Computed values

Within r²SCAN, the cadmium zinc sulfide CdZn₂S₃ (Cc) (remark: without LO-TO splitting) is found to have a highest Γ-point phonon frequency of 328 cm-1.